Simulation summary

With DFT (r2SCAN), we obtain for FrPtClF5 (Cm) (remark: doubtful: the cell and its end members may not have kept one structure) an energy of mixing from FrPtF6 and FrPtCl6 in the R-3m structure of -6.617 meV/atom.